We ran r²SCAN on AuCu(11-20) surface in P-6m2, no. 187 (d_slab = 5.7 Å) and found that its electronic density of states near the Fermi level (within about 0.2 eV) is 0.336 states/eV per atom.
When O'3-NaNiO2(100) surface (d_slab = 10.0 Å) is calculated with HSE03 (remark: doubtful: this k-mesh is coarse for a metal), the ionization potential (IP) is 6.91 eV.
When Si substituting for Ga in AuGa in Pnma (6.25% Si) is calculated with PBE, the average of the 8 shortest interatomic distances from the doping site is 2.746 Å and the change in average atomic volume is -0.337 %.
When Mg5S3Se2(010) surface in Cm, no. 8 (d_slab = 6.1 Å) is calculated with HSE06, the calculated Eg^dir is 3.790 eV.
When the (11-20) surface of WC-type VN in P-6m2 (5.4 Å film) is calculated with PBEsol, the work function is 4.14 eV. Experimentally, VN (Fm-3m) has a work function of 2.75 eV (thermionic emission).
We ran PBE on a (100) surface slab of O2Zr (roughly 9 Å in thickness, outermost Zr sites occupied by Sn) and found that its calculated Eg^dir is 0.824 eV.
When CaSO4 in F-43m is calculated with PW91, the calculated width of the largest electronic gap close to EF is 4.853 eV and the calculated E_LUMO − E_HOMO is 4.853 eV.
We ran PBEsol on MgS3SeZn3(010) surface in Cm, no. 8 (d_slab = 5.8 Å) and found that its EA is 3.41 eV.
When L12 FeNi3 is calculated with PBEsol, the ΔEf is -0.08 eV atom⁻¹.
When Pt substituting for Co (site 1 of 2) in TaWCo6 in P-6m2 (16.7% Pt) is calculated with PBEsol, the unit cell dimension a is 5.198 Å, the lattice constant c is 4.144 Å, the average of the 12 shortest interatomic distances from the doping site is 2.587 Å and the change in average atomic volume is 6.601 %.
When NaLiTa2O6 in R3 is calculated with PBE, the stiffness matrix element C33 is 227.0 GPa, the stiffness matrix element C44 is 65.86 GPa, the ν_VRH is 0.222, the longitudinal wave velocity of the polycrystalline aggregate is 5.487 km s⁻¹, the isotropic aggregate VS is 3.280 km s⁻¹ and the elastic Debye temperature θD is 477.8 K.
When a V_O^0 center (site 16 of 16) in Ba3Mo4O16Sr in P1, no. 1 (24-atom supercell, elemental reference states) is calculated with PBEsol, the defect formation energy is 5.21 eV.
We ran PBE on a Sn_Pd center in L12 Pd3Sc (sublattice concentration 1/24) and found that its electronic density of states near the Fermi level (within about 0.4 eV) is 0.298 states/eV per atom.
We ran MACE-MPA-0 (machine-learned potential) on a V_O^0 center in Ag5O6PbSn in P312, no. 149 (26-atom supercell, elemental reference states) and found that its defect formation energy is 1.90 eV.
When a Te_Bi^0 center in a sheet of BiSbTe3 (35-atom supercell, elemental reference states) is calculated with PET-OMat-S+D3(BJ) (machine-learned potential), the defect formation energy is 1.00 eV.
When SnPbGe2F8 in P1 is calculated with rVV10, the mean separation ⟨d⟩ between lead and its 4 closest neighbors is 2.460 Å.
When CdO2Zn(11-20) surface in R3m, no. 160 (d_slab = 6.9 Å) is calculated with PBE, the calculated band gap is 0.92 eV.
We ran PET-MAD-S 1.6+D3(BJ) (machine-learned potential) on AlInSb2(11-20) surface in R3m, no. 160 (d_slab = 9.1 Å) and found that its surface energy is 0.64 J/m².
When CoNi3 in I4/mmm, no. 139 is calculated with MEAM (force field), the stiffness matrix element C44 is 126.1 GPa, the ν_VRH is 0.294, the longitudinal wave velocity of the polycrystalline aggregate is 5.997 km s⁻¹, the isotropic aggregate VS is 3.240 km s⁻¹ and the elastic Debye temperature θD is 484.3 K.
When AlGa2In2Sb5 in P1, no. 1 is calculated with PBEsol (remark: doubtful: the gap is so narrow that the bands may be crossed or inverted), the calculated band gap is 0.13 eV.
When a (110) film of CuCl (about 9 Å thick, with I for the outermost Cl) is calculated with WC, the calculated Eg^dir is 0.823 eV.
When a V_Mn^0 center (site 2 of 2) in Cr2MnO4 in F-43m, no. 216 (calculated in a cell of 28 atoms) is calculated with PBE+U, the total magnetization of the cell is 27 μB and the largest on-site spin moment is 4.497 μB.
When a (010) surface slab of Cu5Ni (roughly 11 Å in thickness, outermost Cu sites occupied by Ag) is calculated with optB88-vdW, the electronic density of states near the Fermi level (within about 0.2 eV) is 0.403 states/eV per atom.
When hexagonal MoP(11-20) surface (d_slab = 9.7 Å) is calculated with LDA (remark: doubtful: it includes the strain energy of another functional's geometry), the surface energy is 2.83 J/m².
We ran PBE on HfSi(11-20) surface in P63/mmc, no. 194 (d_slab = 7.5 Å) and found that its surface energy is 1.63 J/m².
When a V_Ba^0 center (site 1 of 2) in Ba2MoO8RuSr2 in Amm2, no. 38 (28-atom supercell, elemental reference states) is calculated with r²SCAN (remark: doubtful: it includes the strain energy of another functional's geometry), the defect formation energy is 5.12 eV.
When PtSi2Ti(010) surface in Pmn21, no. 31 (d_slab = 11.3 Å) is calculated with PBE, the work function is 3.98 eV.
We ran MACE-MPA-0+D3(BJ) (machine-learned potential) on A-type La2O3(0001) surface (d_slab = 18.1 Å) and found that its surface energy is 0.98 J/m².
We ran PBE+D3(BJ) on a neutral S vacancy (site 2 of 3) in NbWS3Se in P3m1 (24-atom cell) (remark: doubtful) and found that its electronic density of states near the Fermi level (within about 0.4 eV) is 0.429 states/eV per atom.
When MgSSnTe(11-20) surface in R3m, no. 160 (d_slab = 10.1 Å) is calculated with r²SCAN, the EA is 3.74 eV.
We ran PBE on a V_O^0 center (next to 3 Ga) in AlGaIn2O6 in P-6m2, no. 187 (calculated in a cell of 30 atoms) and found that its average outward movement of the atoms coordinating the defect site is -0.097 Å and its largest atomic shift in the host crystal is 0.099 Å.
When AlAsInSb(11-20) surface in R3m, no. 160 (d_slab = 6.5 Å) is calculated with PBE+D3, the EA is 4.54 eV.